Simulation summary

Formula  Symmetry  Case  Theory  Remark  Result
NbMn2Ga  Fm-3m  no spin  AM05  -  electronic DOS in a window of about ±0.4 eV centered on the Fermi energy 1.379 states/eV per atom
Ta3MoO8  I4/mmm  -  r²SCAN  doubtful  electronic DOS in a window of about ±0.4 eV centered on the Fermi energy 0.471 states/eV per atom; spin polarization around the Fermi energy 89.88 %
PtAg15  P-6m2  -  HSE06  -  electronic DOS in a window of about ±0.4 eV centered on the Fermi energy 0.252 states/eV per atom
Hf4Ta4Ti7Mn  P-43m, #215  -  r²SCAN  -  electronic DOS in a window of about ±0.4 eV centered on the Fermi energy 1.413 states/eV per atom